Crystal	Symmetry	System	Theory	Remark	Maximum zone-center phonon frequency (no LO-TO splitting) [cm⁻¹]
Ta₇Mo	#123	-	EAM (force field)	without LO-TO splitting	188
SnSiO4	C2221	-	r²SCAN	without LO-TO splitting	1064
wolframite-type gallium tantalate	-	(001)-plane biaxial strain: +2.4%, cell clamped out of plane	r²SCAN	without LO-TO splitting	790
TiPtSSe3	Pm	-0.75% biaxial strain in the (100) plane	r²SCAN+D3(BJ)	without LO-TO splitting	424